Calculated properties

Compound  Symmetry  System  Functional  Remark  Result
HfAl3  I4/mmm, no. 139  unsupported (112) film with a thickness of 0.94 nm, made, D0₂₂ structure, 4 atomic layers  RPBE on rescaled r²SCAN geometries  not checked against measurements  excess energy over the bulk crystal (0 K) 0.320 eV/atom; excess energy per nominal surface area (0 K) 1.38 J/m²
monoclinic-phase HfO2 (-111), bare prior to replacing O with 2 F (0.8 per square nanometre)  -  recoil ejection of F from the surface, outermost F atom with 3 F-Hf bonds to the surface, recoil along the outward surface normal, 1.31 nm² cell, 0 K  DFT (r2SCAN)  not checked against measurements  frozen-atom removal energy (to take neutral F far away with every atom frozen) 7.03 eV
beta-gallium oxide  -  In(Ga)-Be(Ga) pair, charge 0, spin 1/2, on the Ga site with 4 O at a mean 1.84 Å and the Ga site with 6 O at a mean 2.00 Å, about C1 symmetry, nucleus: Ga with 4 O at 1.83 to 1.87 Å, 3.15 Å from the atom with the most spin  PBEsol on HSE06 geometries  -  quadrupole coupling eQVzz/h of ⁶⁹Ga 20.3 MHz; net spin on the atom (in its Voronoi cell) -0.001 electrons
gas-phase reaction Ru(C2H5)Cp(CO)2 + SiF(OH)(OSiH3)2 → Ru(OSiF(OSiH3)2)Cp(CO)2 + C2H6  -  second reactant: a molecular model of a silanol beside a fluoride; surface modeled: silica  ωB97X-D3(BJ)  -  Ru-C distance (reacting bond in the first reactant) 2.13 Å; Ru-C Mayer bond order (reacting bond in the first reactant) 0.91; Hirshfeld charge on the Ru in the first reactant 0.33 e; H-O distance (reacting bond in the second reactant) 0.96 Å; H-O Mayer bond order (reacting bond in the second reactant) 0.93
interstitial O near the interface of amorphous HfO2 on amorphous InGaZn4O7  -  1.0 Å into the amorphous InGaZn4O7 from interface 2, bonded to 2 O at charge +2, bonded to 2 Hf + 1 Zn at charge -2  DFT (r2SCAN)  one site in one model; a metastable level in HSE06; the glass itself may hold the carrier; includes a wider rearrangement of the stack; not converged with the cell's size; its depth differs with its charge; the same calculation in HSE06 missed its lab check  transition level above valence band of amorphous InGaZn4O7 (-1/-2) 0.82 eV
ditantalum nitride  P-31m, no. 162  P bound to the N vacancy, lowest-energy N site  r²SCAN+rVV10 on rescaled r²SCAN geometries  not checked against measurements; the lowest interstitial has a host atom off its site, which may take a high barrier to reach; in the undisturbed crystal it would dissolve less, bind to vacancies more strongly and perhaps move faster  log10 of the vacancies per host atom needed to trap half of the P (100 °C) -31.8; log10 of the vacancies per host atom needed to trap half of the P (400 °C) -17.6; log10 of the vacancies per host atom needed to trap half of the P (800 °C) -11.0
Ge dangling bond back-bonded to three Ge atoms near the GeO2/Ge(001) interface  -  0.9 Å into the Ge from interface 1, total charge 0, reaction: among the atoms of Ge• + NH3, a step that breaks Ge-Ge and N-H and forms Ge-H and Ge-N  DFT (r2SCAN)  one path at one site in one model; a more direct path may be much lower; may include a change elsewhere in the stack; more than one step, with one saddle converged; only H's modes are counted; not checked against measurements  zero-point correction to the forward barrier (with hydrogen) -0.201 eV; zero-point correction to the forward barrier (with deuterium) -0.142 eV; zero-point correction to the reverse barrier (with hydrogen) -0.051 eV; zero-point correction to the reverse barrier (with deuterium) -0.036 eV; zero-point correction to the reaction energy (with hydrogen) -0.150 eV; zero-point correction to the reaction energy (with deuterium) -0.106 eV
amorphous In-Ga oxide (In:Ga = 1:1)  -  O atom (bonded to 1 In and 2 Ga; 2.53 Å from the defect) at an O vacancy holding one H (charge -1; as H on metal; the missing O was bonded to 3 In and 1 Ga; nearest metals In at 1.6 Å, Ga at 1.7 Å, In at 2.4 Å, In at 2.4 Å and Ga at 3.6 Å)  LAK on r²SCAN geometries  such values missed their lab check; a learned potential made the glass; metals trap two of the electrons, and in HSE06 such forms are almost never as stable as charge +1  quadrupole coupling C_Q of ¹⁷O 4.42 MHz
gallium arsenide  F-43m, no. 216  As-site Ga at the Ga core of the perfect 60° dislocation with a full lattice Burgers vector, Burgers vector 1/2⟨110⟩, line along ⟨110⟩, glide plane (111), core structure: glide set, with a 5/7 ring and a single period, one defect per 16.0 Å of line  DFT (r2SCAN)  not checked against measurements; includes the potential of a charged line, which depends on the cell  transition level above the bulk valence band (0/-2, at the core) 0.35 eV
bulk MgF2  P42/mnm  etch reaction MgF2(s) + 2 H2O(g) → Mg(OH)2(g) + 2 HF(g)  rev-vdW-DF2//r²SCAN+rVV10  only r2SCAN+rVV10 has a lab check's verdict  overall reaction energy per atom removed 5.18 eV
interstitial fluorine in amorphous gallium zinc oxide (Ga:Zn = 1:1)  -  site where it relaxes to a fluoride ion in charge state -1, F coordinated to two Zn atoms at 1.94 and 1.99 Å, EF at the CBM, relative to ½F2  DFT (r2SCAN)  a learned potential made the glass; not checked against measurements; one site in one model; includes a lasting rearrangement of the glass  formation energy (charge -1) -3.64 eV
polar o-HfO2 co-doped on the cation sublattice with Y (6.25%) and Ta (6.25%)  -  biaxially strained (0%) (001) film, single Hf28Y2Ta2O64 SQS, coherent polarization reversal through the tetragonal structure  HSE06 on r²SCAN+rVV10 geometries  not checked against measurements  switching barrier 67.8 meV per formula unit
thermal ALD of Ni on Ni(111) from Ni(tmeda)Cl2, then O3  -  doses: 10 Pa for 2 s then 100 Pa for 10 s, with 5 s purges, tmeda: tetramethylethylenediamine  a mean-field microkinetic model on RPBE//rev-vdW-DF2 (worse than guessing on published processes)  this model missed its lab check; the growth of metal is probably false, as such processes give oxides; the model has no sink for the precursor's carbon, so any that stays limits growth; the precursor may be bound too weakly, as this method favours another spin; no growth of Ni; that may be false, as this functional puts deposition too far uphill  net Ni growth per cycle (400 °C) 0.00 atoms/nm²
distorted, bare (100) slab of cubic TaN  -  C atom (bonded to 3 H and C; one of 2 alike) of intact adsorbed iPrOH, θ = 0.65 nm⁻²  PBEsol ΔSCF on r²SCAN+rVV10 geometries  not checked against measurements; the thin slab distorts; the surface is metastable, as it has a lower form; the slab is probably too thin, so it may be 0.4 eV off; the hole is probably overscreened in this small cell  core-level C 1s binding-energy shift (relative to C bonded to 3 H and C in gaseous iPrOH, a mean over 2 such atoms, after adding the adsorbate-free surface's work function) -1.08 eV
the gas-phase dissociation MgCp(CF3)⁺ → Mg(CF3)⁺ + Cp  -  -  ωB97M-V//ωB97X-D3(BJ)  not checked against measurements  dissociation energy at 0 K 2.21 eV
wurtzite Al0.67Sc0.33N with Zn on 2.08% of the cation sites and Hf on 2.08% of the cation sites  -  stress-free, one quasi-random Al30Sc16HfZnN48 cell  r²SCAN+rVV10  -  mean bond length of Al 1.907 Å
gas-phase ligand exchange Co(acac)2 + SiH(CH3)3 → CoH(acac) + Si(CH3)3(OC(CH3)(CHC(CH3)(O)))  -  acac: acetylacetonate  PW6B95-D3(BJ)//ωB97X-D3(BJ)  not checked against measurements  reaction enthalpy at 298 K 139.1 kJ/mol
germanium  -  N(Ge)-Ga(Ge) pair, most stable configuration of each charge state  DD-r²SCAN  -  relaxation volume (charge 0) -25.7 Å³; slope of the formation energy with tensile biaxial strain in the (001) plane (charge 0) 154 meV/%; slope of the formation energy with tensile strain under uniaxial stress along [110] (charge 0, minimum over orientations) 75 meV/%; slope of the formation energy with tensile strain under uniaxial stress along [110] (charge 0, maximum over orientations) 76 meV/%
bare rutile TiO2(110)  -  reaction H2S → SH* + H* (dissociative adsorption), 1.15 nm² cell  r²SCAN+rVV10  sensitive to the slab's thickness  Bader charge of the reacting Ti atom at the transition state 2.32 e; Bader charge of the reacting O atom at the transition state -1.12 e; Bader charge of the reacting S atom at the transition state -0.31 e; Bader charge of the reacting H atom at the transition state 0.40 e
MoN  Pnma  dissolved Pt, rich limits set by the pure elements or spontaneous vacancies, ignoring other compounds  PBEsol on r²SCAN geometries  the same calculation in r2SCAN missed its lab check; the perfect host can distort, which makes this less sure; this route is in doubt  equilibrium activation energy of diffusion by Mo vacancies, from its most stable site (Mo-rich) 3.50 eV; equilibrium activation energy of diffusion by Mo vacancies, from its most stable site (N-rich) 2.43 eV
OSG (SiCOH) with one methyl group per three Si atoms (modeled as Si30C10O55H30)  -  reaction Si-O + H2S → Si-SH + H-O of one molecule with one Si-O bond, one bond chosen as representative, 1.62 Å long, coordination 4 O at the attacked Si and 2 Si at the leaving O, angle at that O 136°  r²SCAN+rVV10  the glass is a bond-switching model  zero-point correction to the energy of the molecule beside the bond before it reacts (relative to the free gas and the empty glass) 0.06 eV; zero-point correction to the reaction energy (from the free gas and the empty glass) 0.15 eV
alpha-alumina  R-3c, no. 167  V(O)-Zn(Al) pair, charge +2, spin 1/2, about C1 symmetry, nucleus: O with 3 Al at 1.85 to 1.99 Å and 1 Zn at 1.90 Å, 3.87 Å from the atom with the most spin, mean of 2 alike  hybrid DFT (HSE06)  -  net p spin on the atom (in its PAW sphere) 0.165 electrons
hexagonal germanium dioxide  -  F(O) defect, spin-polarized, total moment 1 μB at charge state 0 and 0 μB at charge state -1, not the lowest-energy structure but a metastable one at charge state 0  HISS  one charge is never the lowest (negative U); it has rearranged away from the named sites; one vibration describes it poorly; such values missed their lab check  Huang Rhys factor (charge 0, from the geometry of charge -1) 140; effective phonon energy (charge 0, along the 0/-1 configuration coordinate) 17 meV; Huang Rhys factor (charge -1, from the geometry of charge 0) 90; effective phonon energy (charge -1, along the 0/-1 configuration coordinate) 26 meV; emission width at 0 K (hole capture at charge -1) 0.50 eV
perovskite-type BaTiO3 incorporating 1 In on the Ti sublattice and 1 H in the interstices per 8 formula units  -  most favorable arrangement found, cell and ions relaxed, space group P1, referred to pseudo-cubic axes a ≤ b ≤ c  DFT (PBEsol)  not checked against measurements  lattice constant a 3.995 Å; lattice constant b 4.031 Å; lattice constant c 4.081 Å; volume per formula unit 65.71 Å³; mean bond angle at the anions that join octahedra 172.4 degrees; largest deviation of a cell angle from 90° 0.4 degrees